Q: What does r²SCAN's bands fitted to HSE06's (with spin-orbit coupling) give for In4Se2S (Pnnm) (temperature: 300, bands: hse06, carriers: electrons, doping: 19)?
A: The Eg of the adopted band structure in HSE06 with spin-orbit interaction is 0.61 eV.

Q: What does AMSET (r²SCAN's bands fitted to HSE06's, with spin-orbit coupling) give for spinel ZnGa2O4 (Fd-3m) (temperature: 300, bands: hse06, carriers: electrons, doping: 19)?
A: The μe (AMSET, 300 K) is 304 cm²/Vs, the electron mobility μe at room temperature along the second-highest-mobility axis (AMSET) is 304 cm²/Vs, the ratio of POP to total scattering rate for electrons in the pristine crystal at room temperature is 95 %, the polar optical phonon scattering rate of electrons in the pure crystal at room temperature is 19.5 per ps, the electron mobility at n = 10¹⁹ cm⁻³ and 300 K (AMSET) is 161 cm²/Vs and the AMSET n-type conductivity at room temperature for n = 10¹⁹ cm⁻³ is 257 S/cm.
Measurements on it find an electron mobility of 107 cm²/(V s) (spinel, single crystal, 1.2e+19 carriers per cm³, 298 K, Hall mobility, n-type, maximum measured).

Task: estimate the r²SCAN+D4 result for AuSbTe3 (R3m).
Answer: density ρ 8.35 g/cm^3, energy relative to the most stable decomposition products 66 meV atom⁻¹ and N(EF) 0.60 per eV per atom

Task: estimate the r²SCAN result for the (001) surface of Li3Sc3Mo4S14 (P1) (remark: may be polar).
Answer: γ_surf 0.06 J/m^2

Q: What does r²SCAN give for the (001) surface of Mg2Ti3O8 (P-1)?
A: The E_vac − E_VBM is 7.05 eV.

Q: What does Boltzmann equation in r²SCAN+rVV10 give for Tb4CoFeAlCrO12 (P-1) (temperature: 300)?
A: The mean relative spectral width of the phonon modes at room temperature from Boltzmann transport theory at the r²SCAN level is 1.65 % and the ratio of coherence conductivity κc to total lattice thermal conductivity κL at room temperature (BTE with the r2SCAN functional) is 5.48 %.

Task: estimate the r²SCAN result for ScTaO4 (Cmmm).
Answer: density ρ 6.76 g/cm^3, energy relative to the most stable decomposition products 52 meV atom⁻¹ and cohesive energy (E_coh) 7.32 eV atom⁻¹

Q: What does r²SCAN+U give for monoclinic MnV2O6?
A: The density ρ is 4.14 g/cm^3 and the energy relative to the most stable decomposition products is -17 meV atom⁻¹.

Q: What does r²SCAN+rVV10 give for Cs2SiTe3 (C2/m)?
A: The V/N is 43.6 Å³/atom.

Q: What does SCAN give for the sodium ruthenium oxide NaRuO2 (Fd-3m)?
A: The density ρ is 6.14 g/cm^3 and the N(EF) is 0.29 per eV per atom.

Task: estimate the Boltzmann transport at a constant relaxation time (r²SCAN's bands fitted to HSE06's, with spin-orbit coupling) result for the magnesium cadmium selenide Mg3Cd5Se16 (R-3) (temperature: 600, bands: hse06, doping: 19).
Answer: thermopower at n = 10¹⁹ cm⁻³ and T = 600 K within the constant scattering time approximation -466 μV K⁻¹, conductivity effective mass m*c for 10¹⁹ cm⁻³ n-type doping at 600 K 0.78 mₑ, Nv*K* for 10¹⁹ electrons/cm³ at T = 600 K 3.7, maximum n-type power factor at 600 K (τ = 10 fs) 36.5 μW/(cm K²), doping-optimised n-type power factor along the most favourable axis at 600 K for a 10 fs scattering time 38.1 μW/(cm K²) and n-type PF_best/PF_worst at 600 K and the optimal doping for the best axis 1.1

Task: estimate the r²SCAN+rVV10 result for GaAlGeSiAs2 (P63mc).
Answer: electron effective mass in the lightest direction 0.26 mₑ, maximum directional electron effective mass 0.84 mₑ, CB to CB+1 separation ΔE at the CBM k-point 0.29 eV, smallest vertical gap to the next band up among states near the conduction band edge 0.00 eV, energy separation between the CBM and the opposite-spin conduction band edge 0.00 eV and smallest principal effective mass of holes 0.43 mₑ